First-principles data

Compound; System; Functional; Result
the second intermediate in the aqueous cleavage of the Ge-Ge bond of Ge(GeH3)(OH)2-GeH3 (a cluster model of germanium) by F⁻; "6 further explicit waters, etchant at 1 mol/L, associative path; at this point: with the bond broken and a new group on the center"; ωB97M-V/SMD//B3LYP-D4; "IAO atomic charge at the Ge centre 1.37 e; IAO charge on the leaving Ge -0.39 e; Ge–F Wiberg index for the newly created bond 0.59"
second intermediate in the cleavage of the Ge–Si bond of the SiGe cluster model Ge(SiH₃)(OH)₂-SiH₃ by OH⁻ in aqueous solution; "1 further explicit water, etchant at 1 mol/L, associative path; at this point: with the bond broken and a new group on the center"; ωB97M-V/SMD//B3LYP-D4; "IAO atomic charge at the Ge centre 1.32 e; IAO charge on the leaving Si -0.28 e"
the second transition state in the aqueous cleavage of the Ge-Si bond of GeH(SiH3)2-SiH3 (a cluster model of SiGe) by NH2O⁻; "3 further explicit waters, etchant at 1 mol/L, direct path with no adduct; at this point: Ge-O forms and H transfer"; ωB97M-V/SMD//B3LYP-D4; "IAO atomic charge at the Ge centre 0.47 e; IAO charge on the leaving Si 0.03 e; bond order (Wiberg) of the nascent Ge–O bond 0.20"
third intermediate in the aqueous cleavage of the Ge-Ge bond of Ge(OGeH3)3-GeH3 (a cluster model of germanium under its native oxide) by F⁻; "3 further explicit waters, etchant at 1 mol/L, associative path; at this point: with the bond broken and a new group on the center"; ωB97M-V/SMD//B3LYP-D4; "IAO atomic charge at the Ge centre 1.73 e; IAO charge on the leaving Ge -0.38 e; Ge–F Wiberg index for the newly created bond 0.45"
third transition state in the aqueous cleavage of the Ge-Ge bond of Ge(GeH3)(OH)2-GeH3 (a cluster model of germanium) by water; "4 further explicit waters, in pure water, associative path; at this point: H transfer"; ωB97M-V/SMD//B3LYP-D4; "IAO atomic charge at the Ge centre 1.35 e; IAO charge on the leaving Ge -0.19 e"
second intermediate in the aqueous cleavage of the Ge-Si bond of GeH₂(SiH₃)-SiH₃ (a cluster model of SiGe) by F⁻; "6 further explicit waters, etchant at 1 mol/L, direct path with no adduct; at this point: with the bond broken and a new group on the center"; ωB97M-V/SMD//B3LYP-D4; "IAO atomic charge at the Ge centre 0.67 e; IAO charge on the leaving Si -0.30 e"